Calculated properties

Compound  Symmetry  System  Theory  Remark  Principal ⁹¹Zr hyperfine value (smallest in size) [MHz]  Principal ⁹¹Zr hyperfine value (middle in size) [MHz]  Principal ⁹¹Zr hyperfine value (largest in size) [MHz]
ordered Hf0.5Zr0.5O2  Pc, #7  La_Hf-Si_Hf complex, polar orthorhombic phase, Hf and Zr in alternate (001) planes, charge 0, spin 1/2, about C1 symmetry, nucleus: Zr with 7 O at 2.06 to 2.33 Å, 2.17 Å from the atom with the most spin  HSE06  a lower, rearranged state exists; the isotropic part is numerically unsure by about 3 MHz; the isotropic part lacks core polarization  2.43  3.07  -5.70